Compound & Symmetry & Case & Functional & Remark & Result \\
\hline
NiSi2 & Fm-3m & Cr on Si's site, rich limits set by the pure elements or spontaneous vacancies, ignoring other compounds & DFT-r2SCAN & not checked against measurements & solution energy (Ni-rich, Cr from bulk Cr) -0.31 eV; solution energy (Si-rich, Cr from bulk Cr) -0.14 eV \\
bare β-Ga2O3(010) & - & surface Ga atom (bonded to 4 O; 0.3 Å below the adsorbate-free surface's top heavy atom) beside intact adsorbed hexafluoroacetylacetone (enol), coverage 0.73 per nm² & r2SCAN+rVV10 & the surface is metastable, as it has a lower form; at best metastable, as a reacted form is lower; a bond of the surface opens & shortest bond length Ga-O 1.83 Å; longest bond length Ga-O 2.05 Å \\
Al3Sc intermetallic & Pm-3m & Bi solute, rich limits from the elemental reference phases or the onset of spontaneous vacancy formation, neglecting secondary compound phases & optB86b-vdW on r2SCAN geometries & the same calculation in r2SCAN missed its lab check & equilibrium activation energy of diffusion by Al vacancies, from its most stable site (Al-rich) 1.98 eV; equilibrium activation energy of diffusion by Al vacancies, from its most stable site (Sc-rich) 1.34 eV \\
In-Ga-Zn oxide (amorphous, 1:2:1 metal atomic ratio) & - & O atom (neighbours Ga at 1.81 Å (which has 4 O), Zn at 1.83 Å (3 O), Zn at 1.96 Å (4 O); 2.87 Å from the defect) at an O vacancy (charge +2; the missing O was bonded to 1 In, 1 Ga and 1 Zn; nearest metals Zn at 2.4 Å, Ga at 2.8 Å, In at 2.9 Å, Ga at 3.1 Å and Ga at 3.2 Å) & LAK with a full core hole on r2SCAN geometries & such values missed their lab check; a learned potential made the glass & shift of the onset of the O K-edge absorption (relative to the same atom without the defect) -0.31 eV; shift of the centroid of the O K-edge absorption (relative to the same atom without the defect) -0.18 eV \\
layered hexagonal (held flat) AlN with Mg on 8.33% of the cation sites and Ti on 8.33% of the cation sites & - & clamped to the wurtzite phase's (0001) plane at -1% biaxial strain, one quasi-random Al40Mg4Ti4N48 cell & r2SCAN+rVV10 & - & effective coordination number of N 3.5; mean bond length of N 1.824 Å \\
wurtzite AlN & P6_3mc & Li substitutional on Al adjacent to a S substitutional on N (Li_{Al}–S_{N}), lowest-energy structure taken separately for each charge & DD-r2SCAN & not checked against measurements & transition level above valence band (0/-1) 1.85 eV; pressure coefficient of the transition level's height above the valence band (0/-1) -1 meV/GPa; pressure coefficient of the transition level's depth below the conduction band (0/-1) 45 meV/GPa \\
reaction Rh(EtCp)(cod)* → Rh(cod)* + (EtCp)* on Rh(211) & - & cod: 1,5-cyclooctadiene & harmonic transition-state theory on rev-vdW-DF2 & this method missed its lab check on barriers; an adsorbate's ring lies on the surface, and has nearly left its metal; the barrier may be far too high, as the path may not begin at the reactant's lowest pose & log10 of the forward rate constant in s⁻¹ (200 °C) 8.8; log10 of the forward rate constant in s⁻¹ (300 °C) 9.6; log10 of the forward rate constant in s⁻¹ (400 °C) 10.1 \\
bilayer of ZrSSe (S-Zr-Se from the bottom) in AbC AcB stacking & - & bottom-up stacking notation, uppercase anions & optB86b-vdW & not checked against measurements; sensitive to the choice of valence shells & interlayer spacing between the facing atomic planes 3.045 Å \\
diffusion of subsurface H toward the Mo(111) surface & - & H coverage 9.7 nm⁻² (5 atoms/cell), the most weakly held atom returning from its lowest-energy site at depth ≤2.15 Å to its lowest-energy surface site, the rest remaining adsorbed, no tunneling & r2SCAN+rVV10 + harmonic transition-state theory on rescaled rev-vdW-DF2 geometries and vibrations & not checked against measurements & log10 of the rate constant in s⁻¹ (200 °C) 10.3; log10 of the rate constant in s⁻¹ (300 °C) 10.8; log10 of the rate constant in s⁻¹ (400 °C) 11.2 \\
gas-phase protolysis NbH3Cp2 + HCOOH → NbH2(HCOO)Cp2 + H2 & - & - & ωB97X-D3(BJ) & - & Nb-O distance (new bond in the first product) 2.16 Å; Nb-O Mayer bond order (new bond in the first product) 0.65; Hirshfeld charge on the Nb in the first product 0.56 e; H-H distance (new bond in the second product) 0.76 Å; H-H Mayer bond order (new bond in the second product) 1.00 \\
Ru in place of one Si atom 5.0 Å below the Si/Ti-terminated TiSi(210) surface & - & axes b < c < a & BEEF-vdW on rescaled rev-vdW-DF2 geometries & the same calculation in rev-vdW-DF2 missed its lab check on pure metals & substitution energy (Ru taken from solid Ru, Si returned to solid Si) 1.56 eV \\
GeH2(OH)–SiH3 + H3O⁺(aq) (Ge–Si acid hydrolysis, SiGe cluster model) & - & explicit solvation by 3 extra waters, 1 molar etchant, direct channel, not via an adduct & PBE0-D3(BJ)/SMD//B3LYP-D4 & this method missed its lab check; the change with temperature is unreliable; probably too high, as the hydronium must stay beside the bond; ωB97M-V's barriers for Ge and SiGe are far above those from measured etch rates & log10 of the Eyring rate per bond in s⁻¹ (80 °C, 1 mol/L of etchant) -17.1; log10 of the Eyring rate per bond in s⁻¹ (160 °C, 1 mol/L of etchant) -13.4 \\